Within r2SCAN, Cu2HgSiSeS3 (Cm) is found to have a first-neighbor distance r(Si–S) of 2.15 Å, a first-neighbor distance r(Cu–S) of 2.29 Å, a first-neighbor distance r(Si–Se) of 2.29 Å and a first-neighbor distance r(Hg–S) of 2.56 Å. SrNi₂(AsO₄)₂ (R-3) was studied in r²SCAN+U, where its first-neighbor distance r(As–O) equals 1.66 Å, its first-neighbor distance r(Ni–O) equals 2.05 Å and its first-neighbor distance r(Sr–O) equals 2.87 Å. Gd₂ZnTiO₆ (P2₁/c) was studied in r2SCAN, where its first-neighbor distance r(Ti–O) equals 1.95 Å, its first-neighbor distance r(Zn–O) equals 2.08 Å and its first-neighbor distance r(Gd–O) equals 2.27 Å. Within r2SCAN, ZnMoN2 (P63/mmc) is found to have a first-neighbor distance r(Mo–N) of 2.12 Å and a first-neighbor distance r(Zn–N) of 2.17 Å. Within r²SCAN+rVV10, CsTbS2 (R-3m) is found to have a first-neighbor distance r(Tb–S) of 2.78 Å and a first-neighbor distance r(Cs–S) of 3.46 Å. Within r2SCAN, LiLa₂NbO₆ (P2₁/c) is found to have a first-neighbor distance r(Nb–O) of 1.98 Å, a first-neighbor distance r(Li–O) of 2.14 Å and a first-neighbor distance r(La–O) of 2.39 Å. Mg₂FeO₄ (Cmmm) was studied in r²SCAN+U, where its first-neighbor distance r(Fe–O) equals 1.86 Å and its first-neighbor distance r(Mg–O) equals 2.06 Å. BaGeN₂ (Cmce) was studied in r2SCAN, where its first-neighbor distance r(Ge–N) equals 1.84 Å and its first-neighbor distance r(Ba–N) equals 2.72 Å.